Simulation summary

r²SCAN ΔSCF on r²SCAN+rVV10 geometries run on monoclinic HfO2(-111) hydroxylated to 2.3 bridged and 2.3 terminal OH groups/nm², surface Hf atom (bonded to 6 O, and to N of the adsorbate; 1.6 Å below the adsorbate-free surface's top heavy atom) beside intact adsorbed pyridine, 0.76 nm⁻² coverage (remark: its lab check passed, but had no case like this; less sure for a transition metal in a compound) finished: ΔBE(Hf 4f7/2) vs. the substrate peak = 0.20 eV, Hf 4f7/2 CLS in the initial-state approximation, relative to the substrate peak = 0.13 eV, final-state (screening) contribution to the Hf 4f7/2 binding energy shift from the substrate line = 0.07 eV